Calculated properties

| Formula | Case | Functional | Remark | Result |
|---|---|---|---|---|
| HF adsorbed on α-quartz SiO2(0001) with 9.7 geminal silanols per nm² | coverage 0.70 per nm², intact | RPA@PBEsol//r²SCAN+rVV10 | not checked against measurements | binding energy to the surface (negative if bound) -0.38 eV |
| Ti(C5Me5)(OMe)3 adsorbed on hydroxylated α-Al2O3(0001), with 15.3 bridging OH per nm² | coverage 0.73 per nm², intact | r²SCAN+rVV10 | not checked against measurements | binding energy to the surface (negative if bound) -1.12 eV |
| CH4 on an unpassivated Si(100) wafer surface, p(2×2) with buckled dimers | coverage 0.85 per nm², intact | RPA+rSE@PBEsol//r²SCAN+rVV10 | the same calculation in CCSD(T)-corrected RPA+rSE missed its lab check | binding energy to the surface (negative if bound) -0.16 eV |
| CH2CCHCCH adsorbate on Mo(321) | - | r²SCAN+rVV10//rev-vdW-DF2 | the same calculation in rev-vdW-DF2 missed its lab check | ΔE_ads (negative for stable adsorption) -6.42 eV; formation energy relative to CH4(g) and H2(g) 3.92 eV |
| SiH2 adsorbed on the clean Ru(0001) surface | coverage 0.99 per nm², intact | rev-vdW-DF2 | the same calculation in r2SCAN+rVV10 missed its lab check; partly dissociated, with a bond stretched by over 18%; at best metastable, as a reacted form is lower in r2SCAN+rVV10 | binding energy to the surface (negative if bound) -4.56 eV |
| SiH2(NMe2)2 adsorbed on hydroxylated monoclinic HfO2(-111), with 2.3 terminal OH and 2.3 bridging OH per nm² | coverage 0.76 per nm², intact | r²SCAN+rVV10 | not checked against measurements; a bond of the surface opens | binding energy to the surface (negative if bound) -1.52 eV |